CaMnO2 (space group #38) / r²SCAN / net magnetization: 0.00 μB per atom
YCo4Ga8 (space group I4/mmm) / r²SCAN / altermagnetic (AM) stabilisation energy ΔE = min(E_non-AM) − min(E_AM): -0.6 meV per magnetic atom
Sc2Co2In (space group #127), (201) face / r²SCAN / work function φ: 3.57 eV
Cu5GaO3S (space group #164) / r²SCAN+rVV10 / D_calc: 5.78 g/cm3 / E_hull (compound itself excluded from the hull): 129 meV atom⁻¹ / cohesive energy per atom: 4.27 eV per atom
Al2Ge2O7 (space group #10) / r²SCAN / net magnetization: 0.00 μB per atom
HfTiCr3As5 (space group #160) / r²SCAN / D_calc: 7.18 g/cm3 / E_hull (compound itself excluded from the hull): -1 meV atom⁻¹ / cohesive energy per atom: 4.27 eV per atom / DOS at E_F: 0.29 per eV per atom
KBa2SrCrTiRu2O12 (space group #67) / r²SCAN / energy gain of the lowest magnetic state found (collinear or noncollinear) over the trial's own order: 7.3 meV per magnetic atom / noncollinear stabilization energy with the crystal structure held fixed: 8.4 meV per magnetic atom / angle between the closest noncollinear magnetic moments: 162 ° / energy gain of noncollinear order over the lowest collinear state: 7.3 meV per magnetic atom / noncoplanar energy gain ΔE vs. the lowest collinear or coplanar spin arrangement: 0.0 meV per magnetic atom / ΔE = E(FM) − E(lowest order, noncollinear included): 258 meV per magnetic atom
TiMn3RuP4 (space group P21/m) / r²SCAN+rVV10 / highest magnetic moment on any atom: 2.49 μ_B / net magnetization: 0.00 T / abs(P(E_F)): 0.00 % / energetic preference for ferromagnetism over the lowest-lying alternative ordering: -20 meV per magnetic atom
K2CaY2Te5 (space group R3m) / r²SCAN+rVV10 / net magnetization: 0.00 μB per atom
SrZrO3 (space group #194) / r²SCAN / calculated energy gap: 1.93 eV
MgSiF6 (space group #163) / r²SCAN / shear modulus μ: 53 GPa / Young's modulus: 129 GPa
CuAg (space group #221) / r²SCAN / calculated energy gap: 0.00 eV
Fe8Ge2Si9 (space group P-4c2) / r²SCAN / highest magnetic moment on any atom: 2.46 μ_B / net magnetization: 0.00 T / energetic preference for ferromagnetism over the lowest-lying alternative ordering: -6 meV per magnetic atom
Mn2CrSbS6 (space group C2/c) / r²SCAN+U+rVV10 / formation energy: -0.72 eV per atom
ScSbN (space group #129) / r²SCAN+rVV10 / D_calc: 5.31 g/cm3 / E_hull (compound itself excluded from the hull): 550 meV atom⁻¹ / cohesive energy per atom: 4.89 eV per atom / DOS at E_F: 0.56 per eV per atom
Ti6Fe7Zn5 (space group P-3m1), no spin / r²SCAN / D_calc: 7.12 g/cm3 / cohesive energy per atom: 3.78 eV per atom / DOS at E_F: 1.39 per eV per atom
Au3Ga4Al2 (space group #164), (20-21) face / r²SCAN / E_surf: 1.00 J/m²
Mn2GaSi (space group Cmcm) / r²SCAN (remark: the magnetic order is undecided) / highest magnetic moment on any atom: 3.22 μ_B / net magnetization: 1.20 T / abs(P(E_F)): 44 % / energetic preference for ferromagnetism over the lowest-lying alternative ordering: 3 meV per magnetic atom
TaMo2N3 (space group #187) / r²SCAN / D_calc: 11.19 g/cm3 / E_hull (compound itself excluded from the hull): 64 meV atom⁻¹ / cohesive energy per atom: 6.35 eV per atom / DOS at E_F: 0.34 per eV per atom
Mn2PdBi2 (space group C2/m) / r²SCAN+rVV10 / D_calc: 9.94 g/cm3 / E_hull (compound itself excluded from the hull): 273 meV atom⁻¹ / cohesive energy per atom: 3.26 eV per atom / DOS at E_F: 0.57 per eV per atom
Fe5Ga2Al (space group #139) / r²SCAN / mean atomic volume: 12.6 Å³/atom
BaGe2 (space group #164) / r²SCAN+rVV10 / D_calc: 5.69 g/cm3 / cohesive energy per atom: 4.08 eV per atom / DOS at E_F: 0.105 per eV per atom; vs measured: BaGe2 (orthorhombic BaSi2 type, Pnma): density 5.14 g/cm³
pyrochlore Cd2Os2O7 / r²SCAN / mean atomic volume: 12.1 Å³/atom
Mo2SiO5 (space group #2) / r²SCAN / calculated direct gap E_g^dir: 0.89 eV